{"compound": "pair of neutral Ni and Ag atoms in vacuum", "system": "lowest electronic state found, interaction energy divided by the bare nuclear Coulomb repulsion", "method": "scalar-relativistic r2SCAN", "remark": "not checked against measurements", "screening function at an interatomic distance of 0.3 Å": 0.132, "screening function at an interatomic distance of 0.35 Å": 0.103, "screening function at an interatomic distance of 0.4 Å": 0.0819, "screening function at an interatomic distance of 0.45 Å": 0.0663, "screening function at an interatomic distance of 0.5 Å": 0.0537, "screening function at an interatomic distance of 0.6 Å": 0.0336}
{"compound": "alpha-Al2O3", "space_group": "R-3c", "system": "P on Al's site, charge -3, spin 1/2, about C1 symmetry, nucleus: O with 3 Al at 1.77 to 1.83 Å, 2.38 Å from the atom with the most spin", "method": "HSE06", "remark": "this charge is never the stable one", "spin-up minus spin-down p occupation in the atom's PAW sphere [electrons]": 0.059}
{"compound": "hydroxylated (1̄11) face of monoclinic-phase HfO₂ with singly coordinated OH at 2.3 nm⁻² and bridging OH at 2.3 nm⁻²", "system": "band of the Hf-Cl stretch of Cl bonded to Hf (mixed with the skeletal bend at Hf bonded to three Cl and three O; skeletal bend at Hf bonded to Cl and six O; one mode per cell) at the reacting site after the step O-H* + HfCl4 → O-HfCl3* + HCl, cell area 1.3 nm²", "method": "rev-vdW-DF2", "remark": "not checked against measurements; the product may have lower forms; less sure, as it couples to atoms that were held", "IR band intensity per simulation cell (electric field along the surface normal) [km/mol]": 15}
{"compound": "amorphous MoO₃ with 4.1 OH/nm² (model of the native oxide on Mo)", "system": "reaction OH* + Hacac → acac* + H2O (Hacac = acetylacetone (enol)), 1.46 nm² supercell", "method": "rev-vdW-DF2//r2SCAN+rVV10", "remark": "r2SCAN+rVV10 missed its lab check on barriers; a structure isn't fully relaxed; one patch of a glass that a learned potential made", "activation energy Ea referenced to the adsorbed state [eV]": 0.44}
{"compound": "the aqueous equilibrium [WO2(C3H3O4)(OH)(H2O)] ⇌ [WO2(C3H2O4)(OH)(H2O)]⁻ + H⁺", "system": "ligand, in any protonation state: malonate", "method": "ωB97M-V/C-PCM//B3LYP-D4 with no outer waters and a literature proton hydration energy", "remark": "the same calculation in ωB97M-V/SMD missed its lab check", "pKa value at 25 °C": -4.6}
{"compound": "w-AlN:Y with Y at 33.3% of cation sites", "system": "(0001) film, -2% biaxial strain, one Al₃₂Y₁₆N₄₈ SQS", "method": "GGA-PBEsol", "remark": "not checked against measurements", "longitudinal bulk acoustic wave velocity along the c axis, open circuit [km/s]": 7.97}
{"compound": "LuNiP", "space_group": "P63/mmc", "system": "r2SCAN structure", "method": "PBEsol + Boltzmann transport with a constant mean free path", "remark": "the same calculation in r2SCAN missed its lab check", "Hall carrier density at 295 K from the absolute value of the average Hall coefficient [×10²² cm⁻³]": 4.96, "Hall mobility per nanometre of carrier mean free path (T = 295 K) [cm² V⁻¹ s⁻¹]": 0.778}
{"compound": "bare W(110) surface", "system": "ordered monolayer of the sulfonic acid C8H18O3S (R-SO3H → RSO3* + ½ H2, R = octyl), molecular coverage 3.54 nm⁻², 1 per periodic cell", "method": "BEEF-vdW on rev-vdW-DF2 geometries", "remark": "this kind of calculation missed its lab check; such changes were mostly too negative", "change in work function after coating (Δφ) [eV]": -2.99}